DFT results

Formula; System; Theory; Remark; ¹⁷O isotropic hfcc [MHz]; ¹⁷O hyperfine principal value (smallest in magnitude) [MHz]; Intermediate-magnitude principal value of the ¹⁷O hyperfine tensor [MHz]; Largest-magnitude principal component of the oxygen-17 hyperfine interaction [MHz]
low-density a-InGaZnO4 (ρ = 4.75 g/cm³); "O atom (neighbours In at 2.07 Å (which has 5 O), In at 2.15 Å (6 O), In at 2.17 Å (4 O), In at 2.27 Å (6 O); 2.79 Å from the defect) at an O vacancy (charge +1; the missing O was bonded to 3 In; nearest metals In at 2.0 Å, In at 2.2 Å, In at 2.3 Å, Ga at 3.3 Å and Ga at 3.7 Å)"; r2SCAN meta-GGA; "not checked against measurements; a learned potential made the glass; this form is never the stable one in HSE06"; -84.0; -68.0; -68.0; -115